Calculated properties

Calculations on SrFeCoSi₂ (No. 119) with r2SCAN yield an elastic constant C33 of 81.48 GPa, an elastic constant C44 of 73.32 GPa, a Poisson's ratio (Hill average) of 0.162, a longitudinal speed of sound in a polycrystal of 5.759 km/s, a transverse speed of sound in a polycrystal of 3.656 km/s and an elastic Debye temperature of 468.1 K.